Simulation summary

Within r²SCAN, the Ba₁₀CuB₅N₁₂(101) surface (I-42m) (remark: may be polar) is found to have a γ_surf of 0.7 J m-2.
Within r²SCAN, MgSc₆Hf(AsO₄)₈ (I-42m) is found to have an elastic shear modulus of 75 GPa and an elastic modulus of 195 GPa.
Tl₂WO₆ (P2/c) was studied in r²SCAN, where its theoretical density equals 9.67 g/cm³, its decomposition energy ΔEd (compound minus competing phases) equals 32 meV per atom and its cohesive energy equals 4.67 eV/atom.
Within band alignment in G0W0 (on r2SCAN's bands), the cesium monosilicide(100) surface (C2/c) is found to have a G₀W₀ ionisation potential (IP) of 2.94 eV and a one-shot GW electron affinity at the most stable facet of 0.38 eV.
the NiIrSb(21-30) surface (P6₃/mmc) (NSP calculation) was studied in r²SCAN (remark: perhaps lowered by a distortion), where its γ_surf equals 0.6 J m-2.
Within r2SCAN+rVV10, MgRu₂OsSi₄ (P-1) is found to have a bulk elastic modulus of 204 GPa.
the MgPdTeO₆(110) surface (P4₂nm) was studied in r²SCAN, where its work function equals 7.4 eV.
Within r²SCAN, Cr2O3 (Pbcn) is found to have a maximum local magnetic moment of 2.34 μB, a magnetization of 0.00 T and a min(E_non-FM) − EFM of -36 meV per magnetic atom. In experiments on Cr2O3 (R-3c), the ordered moment is 2.76 μB (for Cr, extrapolated to 0 K).
Within r²SCAN, the ScZrRu₂(331) surface (Fm-3m) is found to have a work function of 3.8 eV.
Within r²SCAN, Ba₂Ag(PO₄)₂ (C2/m) is found to have a maximum local magnetic moment of 0.44 μB, a magnetization of 0.00 T and a min(E_non-FM) − EFM of -41 meV per magnetic atom.
Within r²SCAN, the hafnium(IV) oxide(111) surface (Pa-3) is found to have an E_vac − E_VBM of 7.6 eV.
Pt₄Zn₁₁Al (P-42m) was studied in r²SCAN, where its V/N equals 14 Å3/atom.
Within r²SCAN, potassium dihydrogen orthovanadate (P2₁2₁2₁) is found to have a net magnetization of 0.0 μ_B/atom.
Within r²SCAN, ThMo₆Se₈ (R-3) is found to have a net magnetization of 0.0 μ_B/atom.
Within r²SCAN, the Ti₅C₄N(001) surface (I4/m) is found to have a work function of 4.0 eV.
Within r2SCAN+U, Y23Fe8SbO48 (P1) is found to have a formation energy of -3.3 eV/atom.
Within r²SCAN, MgRhSi (Pnma) is found to have a formation energy of -0.7 eV/atom.
TlNi₂GeO₃(AsO₄) (P-3) was studied in r2SCAN+U+rVV10, where its elastic shear modulus equals 23 GPa and its elastic modulus equals 64 GPa.
Within r²SCAN, BaHgS₂ (Pmc2₁) is found to have a bulk elastic modulus of 34 GPa.
Within r²SCAN, the ordered W₀.₅Mo₀.₅O₃(100) surface (P-1) (remark: perhaps lowered by a distortion) is found to have a γ_surf of 0.5 J m-2.
the NiAs-type molybdenum mononitride(20-21) surface (P6₃/mmc) was studied in r²SCAN, where its γ_surf equals 2.2 J m-2.
ordered CoGe₀.₃Si₀.₇ (P2₁) was studied in r²SCAN, where its theoretical density equals 7.61 g/cm³, its decomposition energy ΔEd (compound minus competing phases) equals 40 meV per atom, its cohesive energy equals 4.91 eV/atom and its N(EF) equals 0.18 per eV per atom.
Zr₄GaSi₃ (Cm) was studied in r²SCAN, where its bulk elastic modulus equals 142 GPa.
Within the study of a defect (r2SCAN, against HSE06's band edges), Auᵢ in beryllium orthophosphate (Fdd2) is found to have a ΔHf of the defect at EF = E_VBM + Eg/2 in its most favorable growth limit of 5.48 eV and a gold interstitial defect formation energy relative to the pure element, with the Fermi level at midgap of 5.48 eV.